formula & symmetry & system & theory & remark & result & observed \\
\hline
monoclinic Ag$_{4}$SnSiS$_{2}$Te$_{4}$ & Cm & +3.6% uniaxial strain along [010] & sX-LDA & - & computed direct gap E$_{g}$,dir 0.890 eV & - \\
tetragonal Nb$_{2}$CrAg & P4/mmm & - & revTPSS & doubtful: it relaxed to a cell whose proportions differ from the given one's by over 8% & mean density of states in a window of roughly ±0.2 eV centred on E$_{F}$ 0.984 states/eV per atom; ⟨v$_{F}$⟩ 2.802 10⁵ m/s & - \\
ordered PbS$_{0.25}$Se$_{0.25}$Te$_{0.5}$ & No. 123 & - & PBEsol & - & average volume per atom 30.5 Å³ per atom & - \\
monoclinic Zr$_{3}$Ti$_{2}$Se$_{10}$ & C2/m & - & r2SCAN+D3(BJ) & - & average volume per atom 24.2 Å³ per atom & - \\
rhombohedral Sn$_{7}$Si$_{2}$C & R3m & - & MS2 & - & computed band gap 0.00 eV & - \\
2H-niobium(IV) sulfide & P6$_{3}$/mmc & - & HSE06+D3(BJ) & - & formation energy -1.25 eV/atom & NbS2 (phase not stated): formation enthalpy = -356 kJ/mol (298.15 K) \\
trigonal K$_{6}$OSe$_{2}$ & P$\bar{3}$m1 & - & DSH & - & computed direct gap E$_{g}$,dir 3.856 eV; median optical excitation energy 8.039 eV & - \\
tetragonal Th$_{2}$FeSnN$_{2}$As$_{2}$ & P$\bar{4}$m2 & - & MACE-MPA-0 (machine-learned potential) & without LO-TO splitting & highest Γ-point phonon frequency 497 cm⁻¹ & - \\
Mg2Hg2S3Se & Cmm2 & - & HSE06 & - & formation energy -0.87 eV/atom & - \\
orthorhombic In$_{5}$MnPt$_{6}$ & Immm & - & r2SCAN+rVV10 & doubtful: it includes the strain energy of another functional's geometry & formation energy -0.52 eV/atom & - \\
tetragonal TaMn$_{2}$Ga & P4/mmm & +2.4% biaxial strain in the (001) plane & PBEsol+SOC & - & total magnetic moment per atom 0.49 μB per atom & - \\
triclinic C$_{6}$H$_{4}$F$_{8}$N$_{2}$O$_{6}$ & P$\bar{1}$ & -1.5% uniaxial strain along [100], other dimensions held & r2SCAN+rVV10 & doubtful & m$_{h}$* (harmonic average over directions) 4.815 m₀ & - \\